Compound & Symmetry & Case & Theory & Formation energy [eV] \\
\hline
Ni$_{20}$B$_6$Sn$_3$ & Fm-3m, #225 & neutral V$_{\mathrm{B}}$ defect, 29 atoms per supercell, pure elements as reference & PET-OMat-S (machine-learned potential) & 1.77 \\